Calculated properties

As2CsSe3 (Pnma), Br on the Se site (Br_Se), site 4c at 0.09 0.25 0.59 by r²SCAN+rVV10 with HSE06 band edges -> zero-phonon line (ZPL) for hole capture at q = 0 1.16 eV, relaxation energy for hole capture in charge state 0 0.43 eV, avg. phonon energy (h⁺ capture at q = 0) 13 meV, lower bound on the HR factor for hole capture at charge 0 34.2, classical hole capture barrier from the configuration coordinate diagram (initial charge 0) 0.31 eV, free-to-bound emission peak (radiative hole capture, initial q = 0) 0.73 eV
c-diindium trioxide, Ba on the In site (Ba_In), site 8a at 0 0 0 by DD-RSH-CAM (remark: further charges may be stable) -> ZPL (e⁻ capture at q = 0) 1.88 eV, lattice relaxation energy for electron capture by the 0 charge state 1.45 eV, mean energy of the phonons coupled to electron capture by a center of charge 0 42 meV, Huang–Rhys factor (lower bound) for electron capture in the 0 charge state 34.1, classical barrier for nonradiative electron capture in the 0 charge state 0.03 eV